Simulation summary

Task: estimate the r2SCAN result for an O atom (bonded to 2 In and 1 Ga; 3.21 Å from the defect) at interstitial H (charge +1; as a hydroxyl; nearest metals In at 2.6 Å, In at 2.6 Å, In at 2.7 Å, Ga at 2.8 Å and Ga at 2.8 Å) in amorphous InGaZnO4 with a low mass density of 5.53 g cm⁻³ (remark: such values missed their lab check; a learned potential made the glass; includes a lasting rearrangement of the glass).
Answer: ¹⁷O quadrupole coupling C_Q (eQV_zz/h) 5.01 MHz and η (EFG) 0.79